First-principles data

Compound & System & Method & Remark & ⁷¹Ga C_Q [MHz] & η$_{Q}$ \\
\hline
InGaZnO$_{4}$ (amorphous, low density, 4.75 g/cm³) & Ga atom (neighbours O at 1.78, 1.88, 1.89 and 1.92 Å; nearest metal Ga at 2.97 Å; 2.87 Å from the defect) at interstitial H (charge +1; as a hydroxyl; nearest metals Ga at 2.3 Å, Ga at 2.6 Å, In at 2.7 Å, Ga at 2.9 Å and Ga at 3.1 Å) & HSE06 on r2SCAN geometries & such values missed their lab check; a learned potential made the glass; includes a lasting rearrangement of the glass & -22.1 & 0.22 \\